{"formula": "low-density a-InGaZnO₄ (ρ = 5.53 g/cm³)", "case": "O atom (bonded to 1 In and 3 Zn at 2.00 to 2.14 Å), quenched sample no. 1, free of defects", "xc": "LAK on r²SCAN geometries", "remark": "such values missed their lab check; a learned potential made the glass", "NQCC C_Q for ¹⁷O [MHz]": 2.87}